When an In atom (with a share of the trapped electrons; neighbours O at 2.06, 2.20, 2.27 and 2.54 Å; nearest metal In at 2.88 Å; 1.86 Å from the defect) at an O vacancy (charge 0; the missing O was bonded to 3 In; nearest metals In at 1.9 Å, In at 2.0 Å, In at 2.1 Å, Zn at 2.9 Å and Ga at 3.4 Å) in amorphous InGaZnO4 (cooled at 3 K/ps) is calculated with HSE06 ΔSCF on r²SCAN geometries (remark: not checked against measurements; a learned potential made the glass), the core-level In 3d binding-energy shift (relative to its element's mean in the defect-free film) is -0.22 eV.